Task: estimate the HSE result for Zr₃CuP (zirconium copper phosphide) (Cmcm).
Answer: volume 19.6 Å³ per atom

Task: estimate the r²SCAN result for ordered Sc₀.₈Al₀.₂N (I4/m).
Answer: formation energy -1.98 eV per atom

Task: estimate the GGA-PBEsol result for intermetallic Hf₅Mo₂ (I4/mmm) (remark: without LO-TO splitting).
Answer: highest zone-center phonon frequency 261 cm⁻¹

Q: What does GGA-PBEsol give for TiRhCoGe (titanium rhodium cobalt germanide) (R3m) (+0.8% biaxial strain in the (0001) plane) (remark: doubtful)?
A: The hole mass (harmonic mean over directions) is 0.465 m_e.

Task: estimate the r²SCAN result for intermetallic VAg₃ (I4/mmm) (remark: not the ground state).
Answer: density 9.087 g/cm³, mean distance to the nearest neighbour 2.890 Å, lattice constant a 4.087 Å and mean distance from the Ag site to its 12 nearest neighbours 2.892 Å

Task: estimate the vdW-DF3-opt1 result for K₂O₇PbSi₂Sr (P3) (remark: doubtful).
Answer: hole mass (harmonic mean over directions) 7.928 m_e

Q: What does r²SCAN give for PtAg2CuSn2 (Immm)?
A: The computed band gap is 0.00 eV.

Task: estimate the SevenNet-0 (machine-learned potential) result for intermetallic Fe₃Pt₂PdNi₆ (Pmm2).
Answer: shear modulus (Hill average) 48.72 GPa, Young's modulus (Hill average) 132.4 GPa, Poisson's ratio (Hill average) 0.358, longitudinal speed of sound in a polycrystal 4.388 km/s, transverse speed of sound in a polycrystal 2.061 km/s and elastic Debye temperature 299.5 K

Q: What does r²SCAN+rVV10 give for ClCoTe (C2/m) (remark: doubtful)?
A: The hole mass (harmonic mean over directions) is 2.584 m_e.

Q: What does GGA-PBEsol give for La3Cu2 (I4/mmm)?
A: The lowest optical phonon at the zone centre (negative if imaginary) is 52.95 cm⁻¹.

Task: estimate the r²SCAN result for Cs2Rb2Mg4Sb3As (I4mm).
Answer: formation energy -0.75 eV per atom

Task: estimate the r²SCAN result for Nb₃MoN₄ (niobium molybdenum nitride) (P6̄m2) (+1% biaxial strain in the (0001) plane).
Answer: density of states within about 0.2 eV of the Fermi level 0.282 states/eV per atom, energy relative to the unstrained cell 4.935 meV/atom and mean in-plane stress, positive in tension 7.112 GPa

Task: estimate the vdW-DF-cx result for HgPbS2 (P-4m2).
Answer: mean electron effective mass 0.27 electron masses

Q: What does TM give for BeHgGe2P4 (I-4)?
A: The computed smallest direct gap is 1.255 eV.

Task: estimate the r²SCAN result for Ti₅Pt₃Ni₂Ge₅ (titanium platinum nickel germanide) (C2).
Answer: computed band gap 0.76 eV

Q: What does WC give for HfMnSb (hafnium manganese antimonide) (P4/nmm)?
A: The density of states within about 0.2 eV of the Fermi level is 0.557 states/eV per atom.

Task: estimate the HSE result for Mn₃N (manganese nitride) (P6₃22).
Answer: largest spin moment on one atom 3.090 μB

Q: What does DFT-LDA give for intermetallic Mg₂GaAl₂ (P2/m)?
A: The volume is 18.0 Å³ per atom.

Task: estimate the SCAN result for AlBaCaO₆Ru (F4̄3m) (remark: not the ground state).
Answer: net magnetic moment 0.30 μB per atom

Q: What does PET-OMAD-S (machine-learned potential) give for intermetallic ZnZrPd₂ (P6₃/mmc)?
A: The bulk modulus is 143 GPa.

Task: estimate the HSE result for Ba₂LaTaO₆ (barium lanthanum tantalum oxide) (P2₁/c) (+2.25% shear strain between [001] and [010]).
Answer: computed band gap 5.08 eV

Q: What does PBEsol+DMFT give for S₂Se₂SnV (C2/m)?
A: The largest lasting moment of a d shell in the paramagnet is 0.945 μB, the largest instantaneous moment of a d shell is 1.959 μB and the mass enhancement of the quasiparticles is 1.784.

Task: estimate the DFT-LDA result for ordered In₀.₇₅Ga₀.₂₅As₀.₇₅Sb₀.₂₅ (Amm2).
Answer: formation energy -0.18 eV per atom

Q: What does r²SCAN give for intermetallic RuNi₂Cu₃ (Pm) (+1% biaxial strain in the (010) plane)?
A: The volume is 11.7 Å³ per atom.

Task: estimate the GGA-PBEsol result for intermetallic Pd₅Cu₃ (P4/mmm) (+2.25% shear strain between [100] and [001]).
Answer: density of states within about 0.2 eV of the Fermi level 1.119 states/eV per atom, energy relative to the unstrained cell 2.082 meV/atom and shear stress 2.216 GPa

Q: What does GGA-PBEsol give for intermetallic La₂Cu₂Ag (Immm)?
A: The computed band gap is 0.00 eV.

Q: What does HSE12s give for Ba6Pd5O15 (R32) (remark: doubtful: a missing or small moment may come from starting with too little spin, or none)?
A: The computed smallest direct gap is 1.625 eV.

Task: estimate the PET-OMAD-S (machine-learned potential) result for CuInTe₂ (copper indium telluride) (Pmn2₁) (-3% biaxial strain in the (001) plane).
Answer: energy relative to the unstrained cell 8.915 meV/atom and mean in-plane stress, positive in tension -1.617 GPa

Task: estimate the HSE result for ordered Sn₀.₁₂₅Ge₀.₁₂₅Si₀.₇₅ (I4̄) (-1.2% biaxial strain in the (100) plane).
Answer: computed smallest direct gap 1.005 eV, hole mass (harmonic mean over directions) 0.201 m_e, energy relative to the unstrained cell 3.276 meV/atom and mean in-plane stress, positive in tension -2.004 GPa

Task: estimate the r²SCAN result for Hf3Pt (Pm-3n).
Answer: density of states within about 0.2 eV of the Fermi level 1.070 states/eV per atom

Task: estimate the optB86b-vdW result for CCl₆Ga₄O (R3m).
Answer: hole mass (harmonic mean over directions) 1.148 m_e

Task: estimate the EAM (force field) result for intermetallic Co₄Ni₃Ag (P4̄m2).
Answer: volume 12.0 Å³ per atom